First-principles data

When the conversion of [NbO(OH)4(H2O)]⁻ to [NbOCl(OH)3(H2O)]⁻ in water that consumes one Cl⁻ and one H⁺ and releases one H2O is calculated with PBE0-D3(BJ)/SMD//B3LYP-D4 with no outer waters and a literature proton hydration energy (remark: not checked against measurements, and ωB97M-V/SMD's mean absolute error on binding constants is 8.1 log units), the log K value for the reaction at 25 °C is 13.3.
We ran RPBE//rev-vdW-DF2 on the reaction Al(dmap)(CH3)* → Al(dmap)* + CH3* on Cu(111) (dmap: 1-dimethylamino-2-propoxide) (remark: this method puts whole depositions too far uphill) and found that its energy change of the surface reaction, each species adsorbed on its own is 0.30 eV.
When a Sc_i center in diamond cubic silicon (charge 0, spin 3/2, about Td symmetry, nucleus: Si with 4 Si at 2.34 to 2.35 Å, 4.54 Å from the atom with the most spin, mean of 12 alike) is calculated with DD-PBE0 on HSE06 geometries (remark: the ground state is unsure; sensitive to the k-mesh), the integrated spin magnetization in the atom's Voronoi volume is 0.018 electrons.
We ran r²SCAN + T-matrix and Boltzmann transport on S on P's site in zinc-blende BP in F-43m (charge +1, no free-carrier scattering, 1e20 defects/cm³) (remark: this method missed its lab check on dopants that give free carriers) and found that its average phonon-defect relaxation rate 1/τ at 1.5 THz, mass mismatch only is 4.2e-05 ns⁻¹, its average phonon-defect relaxation rate 1/τ at 2 THz, mass mismatch only is 0.00014 ns⁻¹, its average phonon-defect relaxation rate 1/τ at 3 THz, mass mismatch only is 0.00075 ns⁻¹, its average phonon-defect relaxation rate 1/τ at 4 THz, mass mismatch only is 0.0027 ns⁻¹, its average phonon-defect relaxation rate 1/τ at 6 THz, mass mismatch only is 0.022 ns⁻¹ and its average phonon-defect relaxation rate 1/τ at 8 THz, mass mismatch only is 0.13 ns⁻¹.
We ran harmonic transition-state theory on RPBE//rev-vdW-DF2 on the bond-breaking step that turns adsorbed CH3CH2CH2C into adsorbed CH3CH2CHC plus hydrogen adatom on Al/Ni-terminated NiAl(110) and found that its base-10 logarithm of the forward reaction rate constant in s⁻¹ at 200 °C is 4.5, its base-10 logarithm of the forward reaction rate constant in s⁻¹ at 300 °C is 6.1, its base-10 logarithm of the forward reaction rate constant in s⁻¹ at 400 °C is 7.1 and its log10 of the reverse rate coefficient in s⁻¹ per surface site at 300 °C, for unit coverages of the reacting species is 7.7.
When the aqueous reaction Si(OH)(NH2)2(OSiH3) + H3PO4 → Si(OH)(NH2)2(OP(O)(OH)2) + SiH3(OH) (undissociated molecules at 1 mol/L in pure water, no explicit solvent) is calculated with r²SCAN-D4/SMD//B3LYP-D4 (remark: checked against only a few measurements), the change in Gibbs energy on reaction at 25 °C is -21.1 kJ/mol.
We ran HSE06 on r²SCAN geometries on interstitially incorporated Cu in amorphous ZnSnO3 (q = +2, E_F = E_g/2 above the VBM, average of the lowest-energy sites of all cells) (remark: not checked against measurements; a learned potential made the glass) and found that its solution energy with a gas-phase Cu atom as reference is -4.39 eV.
When a single Mg atom adsorbed on the bare Ta-terminated θ-TaN(0001) surface is calculated with transition-state theory on RPBE with rev-vdW-DF2's prefactor (remark: the same calculation in r2SCAN+rVV10 missed its lab check on barriers; only a scale, as the barrier is under 3 kT), the surface-diffusion hop rate per path, lowest-barrier direction, 250 °C is 1.8e+11 s⁻¹ and the surface-diffusion hop rate per path, lowest-barrier direction, 400 °C is 3.4e+11 s⁻¹.
We ran DFT-r2SCAN on a Ga atom (bonded to 4 O; 3.85 Å from the defect) at an O vacancy holding one H (charge +1; as H on metal; the missing O was bonded to 1 In and 3 Zn; nearest metals Zn at 1.7 Å, Zn at 1.9 Å, In at 2.2 Å, Zn at 2.5 Å and Ga at 3.6 Å) in amorphous In-Ga-Zn-O (In:Ga:Zn = 1:1:4) (remark: such values missed their lab check; a learned potential made the glass) and found that its ⁷¹Ga quadrupole coupling constant (C_Q) is -16.9 MHz and its asymmetry parameter η of the electric field gradient tensor is 0.66.
We ran ωB97M-V without VV10//ωB97X-D3(BJ) on gaseous MoCp2H (name: bis(cyclopentadienyl)hydridomolybdenum) (remark: not checked against measurements) and found that its orientationally averaged static electronic polarizability is 20.8 Å^3.
We ran scalar-relativistic MP2 on the Rh–Hg pair (neutral atoms, isolated) (pair energy minus the sum of the isolated-atom energies, lowest state found) (remark: not checked against measurements) and found that its potential energy of interaction with the atoms 2.6 Å apart is -0.747 eV.
We ran RPBE ΔSCF on r²SCAN+rVV10 geometries on a C atom (bonded to 3 H and As; one of 3 alike) of gaseous trimethylarsine (AsMe3) (isolated gas-phase molecule) (remark: its lab check passed, but lacked some of these elements) and found that its C 1s binding energy (referenced to the vacuum level, calibrated to one measured line) is 290.03 eV and its C 1s BE shift from C with 4 bonded H neighbors in CH4 vapor is -0.81 eV.
When tetragonal (P42/nmc) Hf0.75Zr0.25O2 with Ga on 6.25% of the cation sites and compensating vacancies on 1.56% of the O sites (stress-free, one quasi-random Hf23Zr7Ga2O63 cell) is calculated with DFT (LDA) (remark: not checked against measurements; the tetragonal cell is distorted, and is tetragonal only on average), the shortest lattice parameter of the pseudocubic cell is 5.016 Å, the intermediate pseudocubic lattice parameter is 5.032 Å and the largest pseudocubic lattice parameter is 5.118 Å.
When an ordered monolayer of the silanetriol C8H20O3Si (O-H* + R-Si(OH)3 → O-Si(OH)2R* + H2O, R = octyl) on β-Si3N4(0001) (6.0 OH/nm², 6.0 NH/nm²) (molecular coverage 4 nm⁻², 2 per periodic cell) is calculated with r²SCAN+rVV10 on rev-vdW-DF2 geometries (remark: this kind of calculation missed its lab check; such changes were mostly too negative; the silanes aren't cross-linked), the coating-induced work function change Δφ from the vacuum level shift under flat-band conditions is -1.53 eV.
When an O atom (bonded to 1 In, 2 Ga and 1 Zn; 3.33 Å from the defect) at interstitial H (charge -1; as a hydroxyl; nearest metals Ga at 2.4 Å, In at 2.5 Å, In at 2.8 Å, In at 3.2 Å and Zn at 3.3 Å) in amorphous InGaZnO4 generated with a cooling rate of 3 K/ps is calculated with LAK on r²SCAN geometries (remark: such values missed their lab check; a learned potential made the glass; it may ionize in a larger cell; metals trap two of the electrons, and in HSE06 such forms are almost never as stable as charge +1; includes a lasting rearrangement of the glass), the ¹⁷O C_Q is -1.37 MHz.
We ran HSE06 + Boltzmann transport with a constant mean free path on LiSn in P2/m (r2SCAN structure, axes b < a < c) (remark: the same calculation in r2SCAN missed its lab check; so anisotropic that a polycrystal's value can lie far from the mean) and found that its apparent carrier density 1/(e·abs(⟨R_H⟩)) at 295 K is 5.76 ×10²² cm⁻³ and its Hall mobility per nm of mean free path at 295 K is 0.804 cm²/(V s).